DFT results

Formula; System; Method; Remark; Result
anatase TiO2 (I41/amd) doped with F on 3.12% of the O sites (1.8×10²¹ cm⁻³); periodic array of neutral dopants, at the undoped r2SCAN lattice, no spin-orbit coupling; DFT (r2SCAN); the same calculation in HSE06 missed its lab check; "optical effective mass of the undoped host in the rigid-band approximation at the same electron concentration 1.11 m_e; ħω_p (unscreened, undoped host in the RBA, equal electron density) 1.51 eV"
crystalline GaP (F-43m) containing 6.25 Be_Ga impurities per hundred Ga sites (1.5×10²¹ cm⁻³); periodic array of neutral dopants, at the undoped r2SCAN lattice, no spin-orbit coupling; DFT (r2SCAN); the same calculation in HSE06 missed its lab check; "optical effective mass m*_opt (undoped host, rigid bands, same hole concentration) 0.483 m_e; unscreened plasma energy of the undoped host in the rigid-band approximation at the same hole concentration 2.10 eV"
heavily doped AlP (F-43m) with 1.56% substitution of P by Te ([Te] = 3.8×10²⁰ cm⁻³); periodic array of neutral dopants, at the undoped r2SCAN lattice, no spin-orbit coupling; HSE06 on r²SCAN geometries; this method missed its lab check; "optical effective mass of the undoped host in the rigid-band approximation at the same electron concentration 0.375 m_e; ħω_p (unscreened, undoped host in the RBA, equal electron density) 1.18 eV"
Te-doped Si3Ge (P-4m2, 3.12% of Ge sites substituted, 3.8×10²⁰ cm⁻³); ordered alloy, periodic array of neutral dopants, at the undoped r2SCAN lattice, no spin-orbit coupling; DFT (r2SCAN); "the same calculation in HSE06 missed its lab check; the sampled k-points may miss some valleys"; "Drude effective mass of the pure host with as many conduction electrons on a homogeneous positive background 0.443 m_e; bare free-carrier plasmon energy of the impurity-free host with the same number of added electrons in jellium 1.53 eV"
zinc-doped InAlP2 (P-4m2) with [Zn_In] = 1.4×10²¹ cm⁻³ (12.5% of that sublattice); ordered alloy, periodic array of neutral dopants, at the undoped r2SCAN lattice, no spin-orbit coupling; TASK on r²SCAN geometries; the same calculation in HSE06 missed its lab check; "optical effective mass m*_opt (undoped host, rigid bands, same hole concentration) 0.676 m_e; unscreened plasma energy of the undoped host in the rigid-band approximation at the same hole concentration 1.67 eV"
hexagonal WSe2 (2H, P63/mmc) with 6.25% Sb occupancy of the Se site (2.0×10²¹ Sb atoms/cm³); bulk layered crystal, periodic array of neutral dopants, at the undoped r2SCAN+rVV10 lattice, no spin-orbit coupling; LAK on r²SCAN+rVV10 geometries; the same calculation in HSE06 missed its lab check; "optical effective mass m*_opt (undoped host, rigid bands, same hole concentration) 0.881 m_e; unscreened plasma energy of the undoped host in the rigid-band approximation at the same hole concentration 1.78 eV"
InAlP2 (P-4m2) with Te on 3.12% of the P sites (6.8×10²⁰ cm⁻³); ordered alloy, periodic array of neutral dopants, at the undoped r2SCAN lattice, no spin-orbit coupling; HSE06 on r²SCAN geometries; this method missed its lab check; "optical effective mass of the undoped host in the rigid-band approximation at the same electron concentration 0.430 m_e; ħω_p (unscreened, undoped host in the RBA, equal electron density) 1.48 eV"
Mg-doped InAlP2 (P-4m2, 6.25% of In sites substituted, 6.8×10²⁰ cm⁻³); ordered alloy, periodic array of neutral dopants, at the undoped r2SCAN lattice, no spin-orbit coupling; LAK on r²SCAN geometries; the same calculation in HSE06 missed its lab check; "optical effective mass m*_opt (undoped host, rigid bands, same hole concentration) 0.700 m_e; unscreened plasma energy of the undoped host in the rigid-band approximation at the same hole concentration 1.16 eV"